DFT results

| crystal | symmetry | case | functional | remark | substitution energy E_sub [eV] |
|---|---|---|---|---|---|
| Ga3Se2S | P3m1 | P substituting for Se (site 4 of 4), 1 in 12 | r2SCAN+D3(BJ) | - | 1.67 |
| CsLiCl2 | No. 129 | Br-on-Cl substitution (BrCl) (6-fold site), 1 in 16 | r2SCAN+D4 | - | 0.39 |
| pyrochlore In2Si2O7 | - | Pt-on-In substitution (PtIn), 1 in 8 | vdW-DF-C09 | doubtful: it includes the strain energy of another functional's geometry | 4.18 |
| LaNiSb | No. 194 | Pb-on-Sb substitution (PbSb), 1 in 8 | HSE06 hybrid DFT | - | 1.65 |
| HfNbSn2S8 | No. 156 | Br-on-S substitution (BrS) (site 7 of 8), 1 in 24 | optB88-vdW | doubtful: it includes the strain energy of another functional's geometry | -0.08 |
| ScInN2 | P1 | Ti substituting for Sc (site 3 of 3), 1 in 6 | WC | - | 0.92 |
| Cd2ZnTe3 | No. 9 | S-on-Te substitution (STe) (site 2 of 3), 1 in 18 | HSE06 hybrid DFT | doubtful: it includes the strain energy of another functional's geometry | -0.25 |
| AgNb3O8 | No. 8 | P-on-O substitution (PO) (site 7 of 8), 1 in 24 | MACE-MPA-0+D3(BJ) (machine-learned potential) | - | 5.70 |
| Nb5CrCN5 | No. 6 | Ti-on-Nb substitution (TiNb) (site 2 of 5), 1 in 10 | DFT (PBEsol) | not the ground state | -1.25 |
| 15R-SiC | No. 160 | Li-on-Si substitution (LiSi) (site 3 of 5), 1 in 35 | r2SCAN+D4 | - | 5.62 |
| AgCu3Al12 | No. 69 | Au-on-Cu substitution (AuCu) (next to 4 Ag and 8 Al), 1 in 6 | DFT-LDA | doubtful: it includes the strain energy of another functional's geometry | -0.39 |
| hexagonal Sb2Te | No. 164 | Se-on-Te substitution (SeTe) (6-fold site), 1 in 12 | HSE06+D3(BJ) | doubtful: it includes the strain energy of another functional's geometry | -0.18 |
| Ti2Pt2Se5Te3 | No. 156 | Bi-on-Te substitution (BiTe) (site 2 of 3), 1 in 9 | rVV10 | - | 0.25 |
| Zr2GaSb3 | No. 115 | Ta-on-Zr substitution (TaZr), 1 in 8 | r2SCAN meta-GGA | - | 1.55 |
| Cd3Se2Te | No. 43 | P-on-Se substitution (PSe) (site 2 of 3), 1 in 8 | DFT (PBEsol) | - | 1.86 |
| Ca2In5Ga | I4/mmm | Sn substituting for In (next to 4 Ca, 2 Ga and 6 In), 1 in 20 | HSE06 hybrid DFT | - | -0.03 |
| Y3Ru2In | No. 123 | Zn-on-In substitution (ZnIn), 1 in 4 | PET-MAD-S 1.6 (machine-learned potential) | - | 0.55 |
| TaTe4 | No. 15 | Mn-on-Ta substitution (MnTa), 1 in 6 | DFT-LDA | doubtful: it includes the strain energy of another functional's geometry | 1.87 |
| TaW3N4 | No. 25 | Sn-on-W substitution (SnW) (site 2 of 3), 1 in 12 | DFT (PBEsol) | - | 2.81 |
| Ba6NiCu | No. 163 | Au-on-Ni substitution (AuNi), 1 in 4 | TM | doubtful: it includes the strain energy of another functional's geometry | -1.57 |
| Ga6NP2As3 | No. 6 | Zn-on-Ga substitution (ZnGa) (site 6 of 6), 1 in 12 | r2SCAN+rVV10+SOC | - | 0.85 |
| Hf3Pd4Ge2Si2 | No. 12 | Zr-on-Hf substitution (ZrHf) (13-fold site), 1 in 9 | HSE06 hybrid DFT | - | -0.28 |
| InGa2 | No. 227 | Pb-on-In substitution (PbIn), 1 in 8 | DFT (PBEsol) | - | 0.01 |
| LiNiH3 | Pm-3m | N substituting for H, 1 in 24 | DFT (PBEsol) | doubtful | 2.01 |